According to r2SCAN+rVV10, orthorhombic Tl<sub>3</sub>PaS<sub>4</sub> (Cmmm) has a heat of formation of -1.04 eV/atom.